Simulation summary

compound, symmetry, system, theory, result
Ag4ClI3, Cm, under an applied pressure of 0.5 GPa, GGA-PBEsol, mean atomic volume 31.1 Å³ per atom
TlGa2P3, I-4m2, -, GGA-PBE, lowest optical phonon frequency at Γ (imaginary shown as negative) 51.20 cm^-1